Zn2MoO4(SeO3) [P21] was studied in r2SCAN shifted to the HSE06 gap, where its threshold energy for direct absorption of 1 per micrometer equals 5.36 eV, its calculated absorption edge offset above E_g equals 0.06 eV, its threshold energy for direct absorption of 10 per micrometer equals 5.47 eV, its direct optical absorption coefficient α at λ = 589 nm equals 0.00 per μm and its ideal solar conversion efficiency of a 0.5 micron thick PV cell without phonon-assisted absorption equals 0.0 %.

NaCaAlSi2O7 [Cmm2, No. 35] was studied in r2SCAN shifted to the HSE06 gap, where its threshold energy for direct absorption of 1 per micrometer equals 6.94 eV, its calculated absorption edge offset above E_g equals 0.48 eV, its threshold energy for direct absorption of 10 per micrometer equals 7.93 eV, its direct optical absorption coefficient α at λ = 589 nm equals 0.00 per μm and its ideal solar conversion efficiency of a 0.5 micron thick PV cell without phonon-assisted absorption equals 0.0 %.

Within r2SCAN+U shifted to the HSE06 gap, BaAcFeO4 [I4mm] is found to have a threshold energy for direct absorption of 1 per micrometer of 3.78 eV, a calculated absorption edge offset above E_g of 0.12 eV, a threshold energy for direct absorption of 10 per micrometer of 3.94 eV, a direct optical absorption coefficient α at λ = 589 nm of 0.00 per μm and an ideal solar conversion efficiency of a 0.5 micron thick PV cell without phonon-assisted absorption of 0.4 %.

Within r2SCAN+rVV10 shifted to the HSE06 gap, TlPb2BrCl4 [C2/m] is found to have a threshold energy for direct absorption of 1 per micrometer of 4.02 eV, a calculated absorption edge offset above E_g of 0.33 eV, a threshold energy for direct absorption of 10 per micrometer of 4.34 eV, a direct optical absorption coefficient α at λ = 589 nm of 0.00 per μm and an ideal solar conversion efficiency of a 0.5 micron thick PV cell without phonon-assisted absorption of 0.2 %.

KAm(SO4)2 [P-1] was studied in r2SCAN shifted to the HSE06 gap, where its threshold energy for direct absorption of 1 per micrometer equals 3.47 eV, its calculated absorption edge offset above E_g equals 0.03 eV, its threshold energy for direct absorption of 10 per micrometer equals 5.75 eV, its direct optical absorption coefficient α at λ = 589 nm equals 0.00 per μm and its ideal solar conversion efficiency of a 0.5 micron thick PV cell without phonon-assisted absorption equals 1.1 %.

Within r2SCAN shifted to the HSE06 gap+SOC, RaAtF [P4/nmm] is found to have a threshold energy for direct absorption of 1 per micrometer of 3.40 eV, a calculated absorption edge offset above E_g of 0.14 eV, a threshold energy for direct absorption of 10 per micrometer of 4.52 eV, a direct optical absorption coefficient α at λ = 589 nm of 0.00 per μm and an ideal solar conversion efficiency of a 0.5 micron thick PV cell without phonon-assisted absorption of 1.9 %.

Within r2SCAN+rVV10 shifted to the HSE06 gap, Pb3WO6 [P21/c] is found to have a threshold energy for direct absorption of 1 per micrometer of 3.46 eV, a calculated absorption edge offset above E_g of 0.41 eV, a threshold energy for direct absorption of 10 per micrometer of 3.77 eV, a direct optical absorption coefficient α at λ = 589 nm of 0.00 per μm and an ideal solar conversion efficiency of a 0.5 micron thick PV cell without phonon-assisted absorption of 1.5 %.

CsTlCoCl4 [P21/m] was studied in r2SCAN+U+rVV10 shifted to the HSE06 gap, where its threshold energy for direct absorption of 1 per micrometer equals 4.29 eV, its calculated absorption edge offset above E_g equals 0.13 eV, its threshold energy for direct absorption of 10 per micrometer equals 5.43 eV, its direct optical absorption coefficient α at λ = 589 nm equals 0.00 per μm and its ideal solar conversion efficiency of a 0.5 micron thick PV cell without phonon-assisted absorption equals 0.0 %.

NiNb2O6 [C2/m, No. 12] was studied in r2SCAN+U shifted to the HSE06 gap, where its threshold energy for direct absorption of 1 per micrometer equals 3.44 eV, its calculated absorption edge offset above E_g equals 0.40 eV, its threshold energy for direct absorption of 10 per micrometer equals 3.88 eV, its direct optical absorption coefficient α at λ = 589 nm equals 0.00 per μm and its ideal solar conversion efficiency of a 0.5 micron thick PV cell without phonon-assisted absorption equals 1.3 %.

C12H12O2S [P1, No. 1] was studied in r2SCAN+rVV10 shifted to the HSE06 gap, where its threshold energy for direct absorption of 1 per micrometer equals 3.40 eV, its calculated absorption edge offset above E_g equals 0.09 eV, its threshold energy for direct absorption of 10 per micrometer equals 4.81 eV, its direct optical absorption coefficient α at λ = 589 nm equals 0.00 per μm and its ideal solar conversion efficiency of a 0.5 micron thick PV cell without phonon-assisted absorption equals 1.6 %.

Within r2SCAN shifted to the HSE06 gap, InSbO3 [R3m] is found to have a threshold energy for direct absorption of 1 per micrometer of 4.96 eV, a calculated absorption edge offset above E_g of 0.77 eV, a threshold energy for direct absorption of 10 per micrometer of 5.05 eV, a direct optical absorption coefficient α at λ = 589 nm of 0.00 per μm and an ideal solar conversion efficiency of a 0.5 micron thick PV cell without phonon-assisted absorption of 0.0 %.

Ac2H2TeS [P-3m1, No. 164] was studied in r2SCAN shifted to the HSE06 gap, where its threshold energy for direct absorption of 1 per micrometer equals 2.85 eV, its calculated absorption edge offset above E_g equals 0.05 eV, its threshold energy for direct absorption of 10 per micrometer equals 3.79 eV, its direct optical absorption coefficient α at λ = 589 nm equals 0.00 per μm and its ideal solar conversion efficiency of a 0.5 micron thick PV cell without phonon-assisted absorption equals 6.0 %.